DFT results

Calculations on the (11-20) surface of NiCu3Al3 (R3m) (4.0 Å film) with r2SCAN yield a work function of 4.5 eV.
Calculations on a neutral Mo-on-Nb antisite in Nb3Mo5 (Im-3m) (32-atom cell, Nb-rich) with PBEsol yield a defect formation energy of 0.4 eV.